Computed values

| compound | space group | system | method | remark | result |
|---|---|---|---|---|---|
| amorphous Y₂Si₂O₇ with one added La atom | - | mean over the most stable site of each cell | DD-PBE0 on r²SCAN geometries | not checked against measurements; a learned potential made the glass | ε(1+/3+) − E_v 4.98 eV |
| m-ZrO₂ | - | platinum-on-zirconium substitution, N↑ − N↓ equivalent to 1 μB at q = +1 and 0 μB at q = 0 | r²SCAN | this method missed its lab check | ε(0/1+) − E_v 0.38 eV; E_c − ε(0/1+) 3.77 eV |
| YAG (Al₅Y₃O₁₂) | - | bromine-on-oxygen substitution | DD-RSH-CAM | a lower state may be missing; a charge may not be stable; the host's gap may be too wide; this method missed its lab check | ε(0/1+) − E_v 7.18 eV; E_c − ε(0/1+) 0.90 eV |
| c-Si | - | complex of substitutional gold and substitutional sulfur, N↑ − N↓ equivalent to 1 μB at q = 0 and 0 μB at q = -1 | DD-r²SCAN | - | ε(1-/0) − E_v 0.98 eV; E_c − ε(1-/0) 0.17 eV |
| α-quartz SiO₂ | P3₂21, trigonal | complex of a hafnium-on-silicon substitution and a nitrogen-on-oxygen substitution, lowest-energy configuration for each charge state | HSE06 | its two charges lie on unlike sites or axes; not checked against measurements | ε(1+/2+) − E_v 1.36 eV |
| wurtzite GaN | P63mc | Be on Ga's site next to Sc on Ga's site, net spin 1 μB at charge 0 and 0 μB at charge -1 | r²SCAN | one charge would lose its carrier to a band; this method missed its lab check | ε(1-/0) − E_v -0.01 eV; E_c − ε(1-/0) 2.37 eV |
| zinc-blende SiGe | F-43m | P on Ge's site next to a vacancy of Ge, an ordered alloy, net spin 0 μB at charge +1 and 1 μB at charge 0, in a metastable form at charge 0 | HSE06 | the same atoms are lower as another defect | ε(0/1+) − E_v 0.15 eV; E_c − ε(0/1+) 0.94 eV |
| HfZrO4 | P-1 | Ba on Hf's site, an ordered alloy | HSE06 | the host's gap may be too narrow | ε(2-/0) − E_v 1.57 eV; E_c − ε(2-/0) 3.88 eV |
| hexagonal La₂O₃ | - | titanium-on-lanthanum substitution, N↑ − N↓ equivalent to 1 μB at q = +2 and 0 μB at q = +1 | HSE06 | the host itself traps this carrier about as well | ε(1+/2+) − E_v 0.57 eV; E_c − ε(1+/2+) 4.66 eV |
| zinc-blende ZnS | F-43m | interstitial P | r²SCAN with HSE06 band edges | a lower state may be missing; an unsure finite-size correction; a charge may not be stable; the host's gap may be too narrow | ε(2+/3+) − E_v 0.42 eV; E_c − ε(2+/3+) 2.95 eV |
| 4H-SiC | P63mc | Al on Si's site next to a vacancy of C, in its lowest form at each charge | r²SCAN | the spin is unsure; not checked against measurements | ε(1-/0) − E_v 2.10 eV; pressure coefficient of the energy separation from the VBM up to the (0/-1) level -4 meV/GPa; pressure coefficient of E_C − ε(0/-1) 6 meV/GPa |
| trigonal NbLiO₃ | - | cobalt-on-niobium substitution | DD-RSH-CAM | less sure for a partly filled d or f shell; a charge may not be stable; this method missed its lab check | ε(1-/0) − E_v 2.41 eV; E_c − ε(1-/0) 3.79 eV; ε(4-/3-) − E_v 5.76 eV; E_c − ε(4-/3-) 0.44 eV |
| β-Si3N4 | P63/m | Al on Si's site next to C on Si's site, net spin 1 μB at charge -2 and 0 μB at charge -3 | HSE06 | the pair isn't bound at some charges | ε(3-/2-) − E_v 4.66 eV; E_c − ε(3-/2-) 1.10 eV |
| monoclinic HfO₂ | - | complex of a calcium-on-hafnium substitution and a hydrogen interstitial defect, lowest-energy configuration for each charge state | HSE06 | the pair may not be bound; not checked against measurements | ε(3-/1-) − E_v 4.60 eV; pressure coefficient of the energy separation from the VBM up to the (-1/-3) level 13 meV/GPa; pressure coefficient of E_C − ε(-1/-3) -12 meV/GPa |
| rhombohedral TiBaO₃ | - | cobalt interstitial defect | G0W0 from r²SCAN + r²SCAN relaxation energies | a lower state may be missing; less sure for a partly filled d or f shell; the host's gap is unsure; not converged with the cell's size; not checked against measurements | ε(1+/2+) − E_v 2.93 eV |
| zincblende GaAs | - | complex of an oxygen-on-arsenic substitution and a gallium vacancy, N↑ − N↓ equivalent to 2 μB at q = 0 and 1 μB at q = -1 | HSE06 | - | ε(1-/0) − E_v 0.20 eV; E_c − ε(1-/0) 1.15 eV |